PET-OMat-S (machine-learned potential) gives Ni3Co (P4/nmm) a C44 of 131.5 GPa, a Poisson's ratio (Voigt–Reuss–Hill average) of 0.290, a polycrystalline longitudinal sound velocity of 5.940 km s⁻¹, a shear sound speed (polycrystalline) of 3.232 km s⁻¹ and a θD from elastic constants of 486.0 K.
EAM (force field) predicts that NiPt2Co5 (R3m) has a C44 of 53.60 GPa, a Poisson's ratio (Voigt–Reuss–Hill average) of 0.360, a polycrystalline longitudinal sound velocity of 4.521 km s⁻¹, a shear sound speed (polycrystalline) of 2.114 km s⁻¹ and a θD from elastic constants of 309.0 K.
MACE-MPA-0 (machine-learned potential) gives Cu2Pd6Ca3Ba (R3m) a C44 of 24.40 GPa, a Poisson's ratio (Voigt–Reuss–Hill average) of 0.309, a polycrystalline longitudinal sound velocity of 3.978 km s⁻¹, a shear sound speed (polycrystalline) of 2.092 km s⁻¹ and a θD from elastic constants of 258.1 K.
PET-OMat-S (machine-learned potential) gives Ga4NAs2Sb (R3m) a C44 of 27.97 GPa, a Poisson's ratio (Voigt–Reuss–Hill average) of 0.343, a polycrystalline longitudinal sound velocity of 4.060 km s⁻¹, a shear sound speed (polycrystalline) of 1.985 km s⁻¹ and a θD from elastic constants of 236.5 K.
PET-OMat-S+D3(BJ) (machine-learned potential) predicts that Al3Se2S (P3m1) has a C44 of 9.00 GPa and a Poisson's ratio (Voigt–Reuss–Hill average) of 0.248.
DFT-PBEsol predicts that CdPb5Se3S3 (P4/mmm) has a C44 of 15.81 GPa, a Poisson's ratio (Voigt–Reuss–Hill average) of 0.280, a polycrystalline longitudinal sound velocity of 3.473 km s⁻¹, a shear sound speed (polycrystalline) of 1.919 km s⁻¹ and a θD from elastic constants of 214.3 K.
DFT-PBEsol predicts that RhGe2 (Fm-3m) has a C44 of 21.66 GPa, a Poisson's ratio (Voigt–Reuss–Hill average) of 0.434, a polycrystalline longitudinal sound velocity of 4.536 km s⁻¹, a shear sound speed (polycrystalline) of 1.549 km s⁻¹ and a θD from elastic constants of 204.8 K.
PET-OMAD-S (machine-learned potential) predicts that GaTa4B (P4/mcc) has a C44 of 128.6 GPa, a Poisson's ratio (Voigt–Reuss–Hill average) of 0.259, a polycrystalline longitudinal sound velocity of 4.827 km s⁻¹, a shear sound speed (polycrystalline) of 2.755 km s⁻¹ and a θD from elastic constants of 370.0 K.
SevenNet-0 (machine-learned potential) predicts that InZn2Rh3 (P4/mmm) has a C44 of 72.25 GPa, a Poisson's ratio (Voigt–Reuss–Hill average) of 0.380, a polycrystalline longitudinal sound velocity of 4.717 km s⁻¹, a shear sound speed (polycrystalline) of 2.074 km s⁻¹ and a θD from elastic constants of 282.9 K.
PET-MAD-S 1.6 (machine-learned potential) predicts that Au2MoNb2 (I4/mmm) has a C44 of 40.33 GPa, a Poisson's ratio (Voigt–Reuss–Hill average) of 0.373, a polycrystalline longitudinal sound velocity of 4.176 km s⁻¹, a shear sound speed (polycrystalline) of 1.877 km s⁻¹ and a θD from elastic constants of 244.3 K.
PET-MAD-S 1.6 (machine-learned potential) gives AlGaInSb3 (P3m1) a C44 of 21.24 GPa, a Poisson's ratio (Voigt–Reuss–Hill average) of 0.279, a HV (empirical estimate) of 3.647 GPa, a polycrystalline longitudinal sound velocity of 3.921 km s⁻¹, a shear sound speed (polycrystalline) of 2.169 km s⁻¹ and a θD from elastic constants of 228.8 K.
MACE-MPA-0 (machine-learned potential) predicts that In4Al3P4Bi3 (R3m) has a C44 of 15.66 GPa, a Poisson's ratio (Voigt–Reuss–Hill average) of 0.361, a polycrystalline longitudinal sound velocity of 3.852 km s⁻¹, a shear sound speed (polycrystalline) of 1.795 km s⁻¹ and a θD from elastic constants of 196.2 K.
PET-OMat-S (machine-learned potential) predicts that AlRu2Y3 (P4/mmm) has a C44 of 35.97 GPa, a Poisson's ratio (Voigt–Reuss–Hill average) of 0.315, a polycrystalline longitudinal sound velocity of 4.505 km s⁻¹, a shear sound speed (polycrystalline) of 2.343 km s⁻¹ and a θD from elastic constants of 282.4 K.
PET-MAD-S 1.6 (machine-learned potential) gives PdSrAs (P-6m2) (at the lattice parameters of BaPdAs) a C44 of 17.34 GPa, a Poisson's ratio (Voigt–Reuss–Hill average) of 0.311, a polycrystalline longitudinal sound velocity of 3.759 km s⁻¹, a shear sound speed (polycrystalline) of 1.967 km s⁻¹ and a θD from elastic constants of 220.7 K.
PET-OMat-S (machine-learned potential) predicts that Lu2N (P6_3mc) has a C44 of 15.05 GPa, a Poisson's ratio (Voigt–Reuss–Hill average) of 0.310, a polycrystalline longitudinal sound velocity of 3.479 km s⁻¹, a shear sound speed (polycrystalline) of 1.825 km s⁻¹ and a θD from elastic constants of 227.5 K.
EAM (force field) gives CuPd5 (P-6m2) a C44 of 34.47 GPa, a Poisson's ratio (Voigt–Reuss–Hill average) of 0.380, a polycrystalline longitudinal sound velocity of 4.615 km s⁻¹, a shear sound speed (polycrystalline) of 2.029 km s⁻¹ and a θD from elastic constants of 280.0 K.
PET-OMat-S (machine-learned potential) gives La2Ni3MnSi4 (P-4m2) (on the lattice of La2Ni3MnGe4) a C44 of 67.43 GPa, a Poisson's ratio (Voigt–Reuss–Hill average) of 0.253, a polycrystalline longitudinal sound velocity of 4.928 km s⁻¹, a shear sound speed (polycrystalline) of 2.832 km s⁻¹ and a θD from elastic constants of 359.1 K.
MACE-MPA-0 (machine-learned potential) gives CaPt2GaSi (P4/nmm) a C44 of 30.72 GPa, a Poisson's ratio (Voigt–Reuss–Hill average) of 0.427, a polycrystalline longitudinal sound velocity of 3.526 km s⁻¹, a shear sound speed (polycrystalline) of 1.258 km s⁻¹ and a θD from elastic constants of 161.1 K.
SevenNet-0 (machine-learned potential) predicts that Hg2Mg5S7 (I-4m2) has a C44 of 26.70 GPa, a Poisson's ratio (Voigt–Reuss–Hill average) of 0.338, a polycrystalline longitudinal sound velocity of 4.583 km s⁻¹, a shear sound speed (polycrystalline) of 2.266 km s⁻¹ and a θD from elastic constants of 261.9 K.
MACE-MPA-0 (machine-learned potential) gives MoZr2SiC4 (P3m1) a C44 of 26.08 GPa, a Poisson's ratio (Voigt–Reuss–Hill average) of 0.387, a polycrystalline longitudinal sound velocity of 6.390 km s⁻¹, a shear sound speed (polycrystalline) of 2.742 km s⁻¹ and a θD from elastic constants of 381.3 K.
DFT-PBEsol gives Al2Ga3P4Sb (R3m) a C44 of 37.13 GPa, a Poisson's ratio (Voigt–Reuss–Hill average) of 0.271, a HV (empirical estimate) of 6.051 GPa, a polycrystalline longitudinal sound velocity of 5.732 km s⁻¹, a shear sound speed (polycrystalline) of 3.215 km s⁻¹ and a θD from elastic constants of 381.4 K.
PET-OMat-S (machine-learned potential) predicts that Bi2SnHf6 (P-62m) has a C44 of 42.92 GPa, a Poisson's ratio (Voigt–Reuss–Hill average) of 0.373, a polycrystalline longitudinal sound velocity of 3.373 km s⁻¹, a shear sound speed (polycrystalline) of 1.518 km s⁻¹ and a θD from elastic constants of 178.9 K.
PET-OMat-S (machine-learned potential) predicts that Fe2YCaO5 (P4/mmm) has a C44 of 34.31 GPa, a Poisson's ratio (Voigt–Reuss–Hill average) of 0.330, a polycrystalline longitudinal sound velocity of 6.262 km s⁻¹, a shear sound speed (polycrystalline) of 3.154 km s⁻¹ and a θD from elastic constants of 452.5 K.
MACE-MPA-0 (machine-learned potential) gives NiCu3Nb2 (P6_3/mmc) a C44 of 65.96 GPa, a Poisson's ratio (Voigt–Reuss–Hill average) of 0.333, a polycrystalline longitudinal sound velocity of 5.426 km s⁻¹, a shear sound speed (polycrystalline) of 2.715 km s⁻¹ and a θD from elastic constants of 378.7 K.
PET-OMat-S (machine-learned potential) gives ScPdGa (P-62m) a C44 of 54.87 GPa, a Poisson's ratio (Voigt–Reuss–Hill average) of 0.318, a polycrystalline longitudinal sound velocity of 4.814 km s⁻¹, a shear sound speed (polycrystalline) of 2.488 km s⁻¹ and a θD from elastic constants of 318.9 K.
DFT (r2SCAN) predicts that HfFeMnGe2 (I-4m2) (remark: doubtful) has a C44 of 69.71 GPa, an orbital magnetic moment of the most magnetic element of 0.020 Bohr magnetons, a Poisson's ratio (Voigt–Reuss–Hill average) of 0.310, a polycrystalline longitudinal sound velocity of 4.707 km s⁻¹, a shear sound speed (polycrystalline) of 2.470 km s⁻¹ and a θD from elastic constants of 330.2 K.
PET-OMat-S (machine-learned potential) predicts that Mo2LaSiGeC (P4mm) has a C44 of 78.03 GPa, a Poisson's ratio (Voigt–Reuss–Hill average) of 0.257, a polycrystalline longitudinal sound velocity of 6.070 km s⁻¹, a shear sound speed (polycrystalline) of 3.471 km s⁻¹ and a θD from elastic constants of 448.4 K.
MACE-MPA-0 (machine-learned potential) gives ScCuOTe (P4/nmm) a C44 of 13.47 GPa, a Poisson's ratio (Voigt–Reuss–Hill average) of 0.330, a polycrystalline longitudinal sound velocity of 4.204 km s⁻¹, a shear sound speed (polycrystalline) of 2.118 km s⁻¹ and a θD from elastic constants of 273.5 K.
MACE-MPA-0 (machine-learned potential) predicts that V4C2SnGe (P-6m2) has a C44 of 76.02 GPa, a Poisson's ratio (Voigt–Reuss–Hill average) of 0.279, a polycrystalline longitudinal sound velocity of 6.321 km s⁻¹, a shear sound speed (polycrystalline) of 3.503 km s⁻¹ and a θD from elastic constants of 497.4 K.
rigid-ion Morse (force field) predicts that Ba3CaSn2O8 (P-3m1) has a C44 of 10.14 GPa, a Poisson's ratio (Voigt–Reuss–Hill average) of 0.396, a polycrystalline longitudinal sound velocity of 3.853 km s⁻¹, a shear sound speed (polycrystalline) of 1.602 km s⁻¹ and a θD from elastic constants of 205.9 K.
EAM (force field) predicts that Cu5Ag4Co (P3m1) has a C44 of 27.53 GPa, a Poisson's ratio (Voigt–Reuss–Hill average) of 0.376, a polycrystalline longitudinal sound velocity of 4.104 km s⁻¹, a shear sound speed (polycrystalline) of 1.832 km s⁻¹ and a θD from elastic constants of 253.6 K.
MACE-MPA-0 (machine-learned potential) predicts that Sc5SeP4 (R-3m) has a C44 of 79.25 GPa, a Poisson's ratio (Voigt–Reuss–Hill average) of 0.194, a polycrystalline longitudinal sound velocity of 6.941 km s⁻¹, a shear sound speed (polycrystalline) of 4.277 km s⁻¹ and a θD from elastic constants of 525.5 K.